- NbNiSi (F-43m), Ta substituting for Nb, 1 in 8: DFT-PBEsol (remark: doubtful) electronic DOS in a window of about ±0.4 eV centered on the Fermi energy 0.799 states/eV per atom
- cubic BaPtP (P2₁3), Sr_{Ba}, 1 in 8: DFT (LDA) electronic DOS in a window of about ±0.4 eV centered on the Fermi energy 0.399 states/eV per atom
- orthorhombic ordered W₀.₅Mo₀.₅C (Pmm2), Cᵢ (q = 0), 32-atom cell: DFT (LDA) electronic DOS in a window of about ±0.4 eV centered on the Fermi energy 0.199 states/eV per atom
- TiWAl6 (P4/mmm): DFT-PBE electronic DOS in a window of about ±0.4 eV centered on the Fermi energy 0.348 states/eV per atom
- monoclinic TaW₃Si₈ (C2/m): DFT-PBE electronic DOS in a window of about ±0.4 eV centered on the Fermi energy 0.212 states/eV per atom
- tetragonal RhCoAl₂ (P4/mmm), Rh_{Co} (q = 0), 32-atom cell: DFT-r2SCAN electronic DOS in a window of about ±0.4 eV centered on the Fermi energy 0.250 states/eV per atom, DOS spin polarization near EF 38.62 %, total spin moment per cell 2.716 Bohr magnetons, maximum local spin moment 0.635 Bohr magnetons
- monoclinic Ta₅NbC₃ (Cm), substitutional vanadium on the Ta site (site 1 of 5), 20% V: revTPSS electronic DOS in a window of about ±0.4 eV centered on the Fermi energy 0.382 states/eV per atom
- orthorhombic HfRu₂IrO₈ (Immm), As_{O} (next to 1 Hf and 2 Ru), 1 in 16: DFT-r2SCAN electronic DOS in a window of about ±0.4 eV centered on the Fermi energy 0.509 states/eV per atom
- monoclinic La₇RuPdTe₂ (Cm), Cl_{Te} (7-fold site), 16.7% Cl: DFT-PBE electronic DOS in a window of about ±0.4 eV centered on the Fermi energy 1.006 states/eV per atom
- A15 Nb₃Pb (Pm3̄n), Bi_{Pb}, 1 in 8: DFT-r2SCAN (remark: doubtful) electronic DOS in a window of about ±0.4 eV centered on the Fermi energy 0.907 states/eV per atom
- tetragonal Fe₂Co₃ (I4/mmm): DFT (LDA) electronic DOS in a window of about ±0.4 eV centered on the Fermi energy 0.834 states/eV per atom, DOS spin polarization near EF -63.75 %, maximum local spin moment 2.822 Bohr magnetons
- MgAg3 (Cmmm), In substituting for Mg, 1 in 8: DFT-PBE electronic DOS in a window of about ±0.4 eV centered on the Fermi energy 0.282 states/eV per atom
- tetragonal SrCu₂Sb₂ (P4/nmm), V_{Cu} (q = 0) (4-fold site), 30-atom cell: rSCAN electronic DOS in a window of about ±0.4 eV centered on the Fermi energy 0.297 states/eV per atom
- monoclinic Ti₃NiSi₄ (Pm): DFT-r2SCAN electronic DOS in a window of about ±0.4 eV centered on the Fermi energy 0.519 states/eV per atom
- orthorhombic TiNbO₄ (Pmn2₁): DFT-PBE electronic DOS in a window of about ±0.4 eV centered on the Fermi energy 0.423 states/eV per atom
- monoclinic Si₈GeC₅Sn₂ (Cm): DFT-PBE electronic DOS in a window of about ±0.4 eV centered on the Fermi energy 0.116 states/eV per atom, ΔH_mix relative to Si₄Ge₃Sn (P3m1) and Si₄C₃Sn (P3m1) 48.18 meV atom⁻¹
- trigonal TiTaWN₃ (P3m1): DFT-r2SCAN electronic DOS in a window of about ±0.4 eV centered on the Fermi energy 0.252 states/eV per atom
- trigonal HfZr₂CN₂ (P3m1), V_{Hf} (q = 0), 24-atom cell: DFT-PBE electronic DOS in a window of about ±0.4 eV centered on the Fermi energy 0.184 states/eV per atom
- orthorhombic ordered Zr₀.₅Ti₀.₅Si (Pmc2₁), Ti_{Zr} (q = 0), 32-atom cell: DFT-PBE electronic DOS in a window of about ±0.4 eV centered on the Fermi energy 0.385 states/eV per atom
- TiMoN2 (P3m1), In substituting for Mo (site 2 of 2), 1 in 8: LAK electronic DOS in a window of about ±0.4 eV centered on the Fermi energy 0.504 states/eV per atom
- rhombohedral Ti₅AlSiC₃ (R3m), Al_{Si} (q = 0), 40-atom cell: DFT (LDA) electronic DOS in a window of about ±0.4 eV centered on the Fermi energy 0.327 states/eV per atom
- rhombohedral Zr₂CN (R3̄m): DFT-PBE electronic DOS in a window of about ±0.4 eV centered on the Fermi energy 0.255 states/eV per atom
- hexagonal ThCu₂ (P6/mmm): DFT-PBEsol electronic DOS in a window of about ±0.4 eV centered on the Fermi energy 0.715 states/eV per atom, polycrystalline shear modulus in the Voigt-Reuss-Hill approximation 37.30 GPa, polycrystalline Young's modulus (Hill) 100.3 GPa, c11 179.7 GPa, c12 96.72 GPa, c13 79.77 GPa
- orthorhombic CdSn₅O₆ (Pmm2), S_{O} (site 1 of 4), 1 in 12: DFT (LDA) electronic DOS in a window of about ±0.4 eV centered on the Fermi energy 0.119 states/eV per atom
- CaZrPt6 (P4/mmm): DFT-PBE electronic DOS in a window of about ±0.4 eV centered on the Fermi energy 0.613 states/eV per atom
- C14 Laves phase ZrRu₂, V_{Ru} (q = 0) (site 2 of 2), 36-atom cell: revPBE electronic DOS in a window of about ±0.4 eV centered on the Fermi energy 1.014 states/eV per atom
- cubic cobalt aluminide (CoAl) (P2₁3): DFT-r2SCAN electronic DOS in a window of about ±0.4 eV centered on the Fermi energy 0.730 states/eV per atom
- rhombohedral In₃Te₄ (R3̄m), Se_{Te} (3-fold site), 1 in 16: DFT-r2SCAN electronic DOS in a window of about ±0.4 eV centered on the Fermi energy 0.220 states/eV per atom
- tetragonal CuZr₂Sb₃ (P4̄m2), V_{Zr} (q = 0), 24-atom cell: DFT-PBEsol electronic DOS in a window of about ±0.4 eV centered on the Fermi energy 0.566 states/eV per atom
- WCuAl4 (Cmme), Ni substituting for Cu, 1 in 6: DFT-PBEsol electronic DOS in a window of about ±0.4 eV centered on the Fermi energy 0.428 states/eV per atom
- trigonal ordered Sn₀.₁₂₅Si₀.₃₇₅Ge₀.₅ (P3m1), Fᵢ (q = 0), 32-atom cell: DFT (LDA) electronic DOS in a window of about ±0.4 eV centered on the Fermi energy 0.080 states/eV per atom
- orthorhombic Ti₅V₃Si₈ (Cmmm): SCAN electronic DOS in a window of about ±0.4 eV centered on the Fermi energy 0.605 states/eV per atom